TiMo3CN3 (P3m1), neutral Ti-on-Mo antisite defect (site 3 of 3), 32-atom cell by r2SCAN meta-GGA → density of states within about 0.4 eV of the Fermi level 0.335 states/eV per atom